Simulation summary

r2SCAN + T-matrix and Boltzmann transport run on 3C-SiC, Ga at the Si position (Ga_Si), charge -1, no free-carrier scattering, 1e20 defects/cm³ (remark: this method missed its lab check on dopants that give free carriers; the defect's scattering is probably a little low; may not be converged in the phonon mesh) finished: lattice thermal conductivity at room temperature with defect scattering from force-constant changes only = 414 W/(m·K)